DFT results

[ωB97M-V/SMD//B3LYP-D4] transition state for hydrolysis of the Ti-O bond of the Ti(OH)3-OTi(OH)3 cluster model of TiO2 in water, 1 further explicit water, in pure water, hydrolysis; at this point: Ti-O breaks: Ti-O Wiberg bond order (bond to the leaving group) = 0.05, intrinsic atomic orbital charge on the central Ti = 1.53 e, intrinsic atomic orbital charge on the leaving O = -0.82 e